{"compound": "titanium disilicide", "space_group": "Cmcm", "system": "Zn_Si defect, the lowest of the inequivalent sites", "method": "r²SCAN", "remark": "not checked against measurements", "solution energy (against bulk Zn and bulk Si) [eV]": 0.04}
{"compound": "In-Ga-O in the amorphous phase (In:Ga at. ratio 1:1)", "system": "O atom (bonded to 3 In and 1 Ga; 2.92 Å from the defect) at interstitial H (charge -1; as H on metal; nearest metals Ga at 1.8 Å, In at 2.1 Å, In at 2.3 Å, In at 3.0 Å and Ga at 3.3 Å)", "method": "r²SCAN", "remark": "such values missed their lab check; a learned potential made the glass; usually not the lowest form at this charge", "quadrupole coupling C_Q of ¹⁷O [MHz]": 2.04, "field-gradient asymmetry η": 0.58}
{"compound": "short-circuited Pt/o-Hf0.5Zr0.5O2/Pt heterostructure (polar Pca2_1 phase, all layers (111)-oriented)", "system": "6 cation planes thick, ordered alloy, fcc Pt strained to fit the film, abrupt single-domain model, polarization counted from cubic fluorite, with Al in place of all the outermost cations and 1/2 O removed for each outermost cation at its top interface, polarized away from the top interface", "method": "PBEsol with a finer k-mesh on r²SCAN+rVV10 geometries", "remark": "the same calculation in HSE06 missed its lab check; an electrode reconstructed", "electron barrier (interface that the polarization points away from) [eV]": 2.10, "electron barrier (interface that the polarization points toward) [eV]": 2.05, "hole barrier (interface that the polarization points away from) [eV]": 1.87, "hole barrier (interface that the polarization points toward) [eV]": 1.92}
{"compound": "wurtzite BeO", "space_group": "P63mc", "system": "F migration by the interstitial mechanism, path: the lowest for long-range travel, charge +1", "method": "r²SCAN", "remark": "a rival form or path lies close; it may have changed its form; not checked against measurements", "migration barrier at -2% biaxial strain in the (001) plane [eV]": 2.122}
{"compound": "NH3-assisted Sn-O hydrolysis step in aqueous etching of SnO2 (modeled by the Sn(OH)3-OSn(OH)3 cluster)", "system": "3 further explicit waters, etchant at 1 mol/L, hydrolysis", "method": "LC-ωPBE-D3(BJ)/SMD//B3LYP-D4", "remark": "this method missed its lab check; the metal has fewer neighbors than in many solids, so may react far more easily than its film; the metal may hold too few waters; ωB97M-V's barriers on metals are below measured ones; forms with a further bridge, which can be much lower, were left out", "Gibbs energy barrier at 25 °C (largest rise from the reactants or any minimum reached first) [kJ/mol]": 48.0, "log10 of the Eyring rate per bond in s⁻¹ (25 °C, 1 mol/L of etchant)": 4.4}
{"compound": "S substituting for Si at the (211) twin boundary in C11b MoSi2", "system": "one solute atom per 0.85 nm²", "method": "RPBE", "remark": "not checked against measurements", "segregation energy from a substitutional site in bulk MoSi2 (negative if bound) (most stable site) [eV]": -1.00}
{"compound": "gas-phase dissociation WCl4(OiPr)2⁺ → WCl3(OiPr)2⁺ + Cl", "method": "ωB97M-V//ωB97X-D3(BJ)", "remark": "not checked against measurements; the ion is at best metastable", "dissociation energy at 0 K [eV]": 0.57}
{"compound": "rhenium", "space_group": "P63/mmc", "system": "C_i defect, under 1 bar each of CH4 and H2, if no compound forms", "method": "r²SCAN", "remark": "this method missed its lab check on heats of solution; beyond the dilute limit, so only a formal value", "log10 of the solubility in C atoms per host atom (800 °C)": 0.0}
{"compound": "solid Mg4(OiPr)4(Me)4", "system": "molecular crystal, space group P2/c, 2 formula units per primitive cell", "method": "rev-vdW-DF2", "shortest intermolecular Mg-C contact [Å]": 3.60}
{"compound": "Mo(110), with half a layer of O in threefold hollows (2×1)", "system": "one impact of a neutral 25 eV Kr atom, incident along the normal, aimed at a point 0.1 Å from the highest Mo atom, on a line that passes 1.77 Å from O 1.1 Å above the top and 1.78 Å from O 1.1 Å above the top, slab at 0 K, at the moment of the greatest force on the projectile", "method": "RPBE on r²SCAN geometries", "remark": "not checked against measurements; one trajectory, not a mean", "potential energy (relative to the slab at rest and the projectile far away) [eV]": 15.53}
{"compound": "reaction AlH3(N(CH3)3)* → AlH2(N(CH3)3)* + H* on Al/Ir-terminated IrAl(110) precovered with 9.8 F per nm²", "system": "1.02 nm² cell", "method": "rev-vdW-DF2", "remark": "this method missed its lab check on clean surfaces' barriers; the surface itself rearranges; a bond is so stretched that an adsorbate may be little more than its pieces; the layer rearranges into a lower form than its reference; it may split as it lands; the layer has a lower arrangement that the search missed; counts from the reactant's rearranged layer; the top may be too high, as its layer is in a higher form than the reactant's; the search may have missed a lower arrangement of the layer; may include a further rebuilding of the surface", "activation barrier from the adsorbed reactant [eV]": 0.42}
{"compound": "NbB2", "space_group": "P6/mmm", "system": "In migration by the vacancy mechanism, on Nb's site, paired with a vacancy of Nb", "method": "RPBE on r²SCAN geometries", "remark": "not checked against measurements; activation energies built on it missed their lab check", "migration barrier (within the (001) plane) [eV]": 5.47, "upper bound on the migration barrier (in all three dimensions) [eV]": 7.85, "top of the highest hop in which the guest moves (above the lowest guest-vacancy pair) [eV]": 0.86}
{"compound": "4H-silicon carbide", "system": "Se_C defect, 4H polytype, charge +1, spin 1/2, on the hexagonal site of C, about Cs symmetry", "method": "HSE06", "net spin on all the C atoms [electrons]": 0.28, "net spin on all the Se atoms [electrons]": 0.02, "net spin on all the Si atoms [electrons]": 0.70}
{"compound": "Ag atom inserted into amorphous La2O3", "system": "charge +1, Fermi level at mid-gap, mean over cells' lowest sites", "method": "r²SCAN", "remark": "not checked against measurements; a learned potential made the glass; the glass settled further in some cells", "solution energy (against bulk Ag) [eV]": 0.97, "solution energy (against a free Ag atom) [eV]": -1.90}
{"compound": "α-alumina", "space_group": "R-3c", "system": "Cl_O-C_Al associate, charge +1, spin 1/2, about C1 symmetry, nucleus: O with 1 C at 1.35 Å and 2 Al at 1.87 to 2.17 Å, 1.35 Å from the atom with the most spin", "method": "DD-PBE0 on HSE06 geometries", "isotropic ¹⁷O hyperfine coupling a [MHz]": -24.6, "axial ¹⁷O hyperfine coupling b (A∥ = a + 2b) [MHz]": -10.7, "quadrupole coupling eQVzz/h of ¹⁷O [MHz]": -8.92, "net spin on the atom (in its Voronoi cell) [electrons]": 0.052}
{"compound": "decomposition of chemisorbed or physisorbed SiCl3F to surface-bound SiCl2F and Cl on Co/Si-terminated CoSi2(110)", "method": "rev-vdW-DF2", "remark": "not checked against measurements", "reaction energy (each species adsorbed separately) [eV]": -0.91}